Computed values

When N$_{O}$-H$_{i}$ in o-HfO$_2$ (space group No. 29) (charge -1, spin 1/2, on the O site with 3 Hf at a mean 2.10 Å, about C1 symmetry, nucleus: Hf with 7 O at 2.07 to 2.39 Å, 3.21 Å from the atom with the most spin) is calculated with r2SCAN on HSE06 geometries (remark: hardly checked against measurements for such a metal; this charge is never the stable one; the electron may be partly the host's own; the orbital term is left out, and may be large; the isotropic part lacks core polarization), the A$_{iso}$(¹⁷⁷Hf) is -13.2 MHz and the ¹⁷⁷Hf dipolar HFC A$_{dip}$ (A∥ = A$_{iso}$ + 2A_dip) is 4.37 MHz.